{"compound": "inward diffusive transport of F at the mixed Si–Ti termination of TiSi(210)", "system": "axes b < c < a, the most weakly bound atom of an adsorbed layer of 5.1 F atoms/nm² (5 per cell), with the others left on the surface, from its most stable site on the surface to that up to 2.15 Å deep", "method": "rev-vdW-DF2", "remark": "not checked against measurements", "overall classical barrier height (ZPE excluded) [eV]": 2.08, "ΔE_ZPE (transition state minus initial state) [eV]": 0, "attempt frequency ν_0 (T = 300 °C) [s⁻¹]": 1.8e+12}
{"compound": "H–Ge(111) (one H on each surface Ge)", "system": "ordered monolayer of the alkyne C10H18 (Ge-H* + R-C≡CH → Ge-CH=CHR*, R = octyl), grafting density 4.81 molecules/nm², 2 per simulation cell", "method": "BEEF-vdW on rev-vdW-DF2 geometries", "remark": "not checked against measurements", "monolayer formation energy per molecule from the uncoated substrate and the vapor (negative values favorable) [eV]": -2.26}
{"compound": "polar orthorhombic hafnium dioxide", "space_group": "Pca2₁", "system": "tantalum incorporated on the hafnium sublattice paired with lanthanum incorporated on the hafnium sublattice, energetically preferred configuration in each charge state", "method": "r2SCAN", "remark": "the supercell may bias an open shell's anisotropy; not checked against measurements", "minimum principal component of the elastic dipole tensor, charge state -1, Fermi level at the valence band maximum (positive for expansion) [eV]": 14.2, "intermediate principal value of the elastic dipole tensor (positive = expansive) for charge state -1, Fermi level at the VBM [eV]": 16.2, "P_1 in the -1 charge state for E_F = E_v (elastic dipole principal values ordered P_1 ≥ P_2 ≥ P_3, positive for dilatation of the crystal) [eV]": 25.5}
{"compound": "zinc-blende indium monophosphide", "system": "phosphorus-on-indium antisite defect paired with magnesium incorporated on the indium sublattice, charge 0, C1 symmetry, local vibrational mode: the 10th highest of 12 found about its light atoms, in a phonon gap", "method": "r2SCAN", "remark": "its lab check passed, but had no case like this; further local modes may be missing", "harmonic vibrational frequency [cm^-1]": 202, "harmonic wavenumber ν̃ of the ²⁶Mg-labelled defect (²⁶Mg replacing ²⁴Mg) [cm^-1]": 200}
{"compound": "nickel", "space_group": "Fm3̄m", "system": "diffusion of interstitial bromine, ferromagnetic phase", "method": "RPBE + harmonic transition-state theory", "remark": "not checked against measurements; the small cell strains the interstitial, raising its energy; the small cell strains the saddle, raising its energy; most of the impurity would be trapped at vacancies, so a measured diffusivity would be lower", "log₁₀ D (D in m²/s) at 100 °C": -13.8, "log₁₀ D (D in m²/s) at 400 °C": -11.0, "log₁₀ D (D in m²/s) at 800 °C": -9.7, "diffusion activation energy Q (from the slope of the Arrhenius plot at 400 °C) [eV]": 0.46, "log₁₀ of the diffusivity prefactor in m²/s at 400 °C": -7.5}
{"compound": "cleavage of the Cd–Te bond by HF in water for the Cd(OH)(H₂O)₂-TeH cluster model of CdTe", "system": "3 additional explicit water molecules, 1 M etchant, pathway in which the metal first binds the incoming group", "method": "ωB97M-V/SMD//B3LYP-D4", "remark": "this method missed its lab check; a structure keeps a stray imaginary mode; includes the metal's uptake of water; the metal may hold too few waters", "electronic energy change on forming the reactant complex from the isolated reactants [kJ/mol]": -120.6, "electronic energy of TS1 (Cd–F bond formation) relative to the isolated reactants [kJ/mol]": -103.4, "electronic energy of the pre-cleavage intermediate bearing a new non-water ligand on the metal, referenced to the free reactants [kJ/mol]": -116.1, "electronic energy of the second transition state relative to the separated reactants (Cd-O forms and Cd-Te breaks) [kJ/mol]": -47.1, "electronic energy of the product complex relative to the isolated reactants [kJ/mol]": -54.5}
{"compound": "monoclinic ZrO2", "space_group": "P21/c", "system": "Nb on Zr's site next to Y on Zr's site, charge +1, spin 1/2, about C1 symmetry, nucleus: O with 2 Zr at 2.17 to 2.19 Å and 1 Y at 2.36 Å, with the most spin", "method": "DD-PBE0 on HSE06 geometries", "isotropic hyperfine parameter a for ¹⁷O [MHz]": -39.2, "anisotropic part b of the ¹⁷O hyperfine interaction (A∥ = a_iso + 2b) [MHz]": -118, "¹⁷O nuclear quadrupole coupling e²Qq/h [MHz]": -14.3, "spin-up minus spin-down electron count in the atom's Voronoi cell [electrons]": 0.799}
{"compound": "Ta₂O₅ in non-crystalline form", "system": "reaction Ta-O + HBr → Ta-Br + H-O of one molecule with one Ta-O bond, one representative bond, d(Ta–O) = 1.9 Å, forming ∠Ta–O–Ta = 125° and 140°, attacked Ta bound to 6 O, leaving O to 3 Ta", "method": "r2SCAN+rVV10", "remark": "this method missed its lab check on reaction energies; a learned potential made the glass; other bonds change too; the search is unsure in glasses with a metal; the molecule splits at another bond first; the attacked bond doesn't fully break", "ΔG_rxn (25 °C, each gas at 1 bar) [eV]": 2.88, "ΔG_rxn (400 °C, each gas at 1 bar) [eV]": 3.51, "ΔG_rxn (900 °C, each gas at 1 bar) [eV]": 4.32}
{"compound": "triniobium aluminide", "space_group": "Pm3̄n", "system": "rearranged defect originating from C_Nb", "method": "r2SCAN", "remark": "the lattice has imaginary phonons in one or more functionals; a host atom left its site as it relaxed; may depend on the cell's size", "defect relaxation volume (216-site supercell) [Å³]": -6.1, "shortest defect–Al distance [Å]": 2.02, "distance between the C defect atom and the centre of its original site [Å]": 1.27, "Bader charge on the C point-defect atom [e]": -2.08}
{"compound": "Al₇BN₈", "space_group": "Cm", "system": "tungsten interstitial defect, alloy with an ordered atomic arrangement", "method": "HSE06", "remark": "this charge state isn't settled", "nearest-neighbor W-N distance (charge state +5) [Å]": 1.78, "nearest-neighbor W-N distance (charge state +4) [Å]": 1.75, "nearest-neighbor W-N distance (charge state +2) [Å]": 1.95, "nearest-neighbor W-B distance (charge state +1) [Å]": 1.90, "nearest-neighbor W-B distance (charge state 0) [Å]": 1.84, "nearest-neighbor W-B distance (charge state -1) [Å]": 1.85}
{"compound": "ZnSnO₃ in non-crystalline form", "system": "reaction Sn-O + HF → Sn-F + H-O of one molecule with one Sn-O bond, search over bonds of this kind, lowest result", "method": "PBE0-D3(BJ) on r2SCAN+rVV10 geometries", "remark": "barely checked against measurements; a learned potential made the glass; probably about 0.2 eV too low, to judge by coupled cluster on molecules; the search is unsure in glasses with a metal; the molecule may have easier ways to react; the attacked bond doesn't fully break; the energy may include a settling of the glass", "TS energy (relative to the isolated molecule and bare glass) [eV]": 0.16}
{"compound": "Ru(0001) surface with a (2×2) overlayer of O in hcp hollows at 0.25 ML coverage", "system": "band of the rock of CH3 bonded to N (mixed with the antisymmetric N-C stretch of CH3 bonded to N; the 3rd highest in wavenumber of 3 such; 2 modes per cell) at the reacting site after the step SiMe3(NMe2) → SiMe3* + NMe2*, computational cell 1.0 nm² in area", "method": "rev-vdW-DF2", "remark": "such values missed their lab check in r2SCAN+rVV10; the product may have lower forms", "intensity-weighted mean harmonic frequency [cm^-1]": 1021}
{"compound": "shorted FeCAP made of (001)-oriented Pca21 ZrO₂ and (111)-oriented, titanium-terminated TiN electrodes", "system": "8 cation planes thick, rock-salt TiN strained to fit the film, abrupt single-domain model, polarization counted from cubic fluorite, with 1/2 O removed and 1/2 N added for each outermost cation at its top interface, at the top electrode", "method": "LDA on r2SCAN+rVV10 geometries", "remark": "the same calculation in r2SCAN+rVV10 missed its lab check; a band edge is near the Fermi level in r2SCAN+rVV10, so carriers may spill into the film; electrons in the film probably pin an interface's barrier; includes any change in the interface's bonding", "Φ_n(P away from electrode) − Φ_n(P toward electrode) [eV]": 0.60}
{"compound": "freestanding (001)-oriented monoclinic Hf₀.₅Zr₀.₅O₂ (P21/c) thin film with a thickness of 6 cation layers", "system": "Hf and Zr in alternate planes, 2×1 cell, bare, doped with 1 N for O and 1 F for O per 53 Å² cell, dopants in the outermost cation layer at the face with the lower vacuum level before doping", "method": "LDA on r2SCAN+rVV10 geometries", "remark": "the same calculation in r2SCAN+rVV10 missed its lab check", "segregation energy (mid-slab reference, negative values favourable) [eV per N]": -0.853}
{"compound": "beta-Si3N4", "space_group": "P63/m", "system": "B on Si's site next to C on Si's site, net spin 0 μB at charge -1 and 1 μB at charge -2", "method": "HISS", "remark": "the pair isn't bound at some charges; such values missed their lab check", "E_abs for electron photoemission to the conduction band from q = -2 (vertical) [eV]": 3.15, "vertical luminescence energy for valence-band hole capture, initial defect charge -2 [eV]": 3.48}
{"compound": "cubic yttrium(III) oxide", "space_group": "Ia3̄", "system": "hydrogen interstitial defect paired with germanium incorporated on the yttrium sublattice, charge +2, C1 symmetry, local vibrational mode: the 2nd highest of 3 found about its light atoms, a bend or wag of H across its bond to O", "method": "r2SCAN", "proportion of the vibrational mode's kinetic energy localised on the hydrogen of the defect": 0.92, "normalized kinetic energy distribution (KED) weight in the mode for a neighboring O atom 0.99 Å away from the defect's H": 0.05, "angle of the mode eigenvector to a ⟨100⟩ axis at the defect's hydrogen atom [deg]": 23}